{"formula": "Fm-3m DyH2(111) on P-4m2 Si3Ge(112) [diamond structure (110)]", "xc": "r2SCAN+rVV10 with HSE06 band edges", "remark": "this method failed a lab check: a barrier's change between two metals on one substrate; 4f levels left out", "n-type barrier height [eV]": 0.60, "p-type barrier height [eV]": 0.22}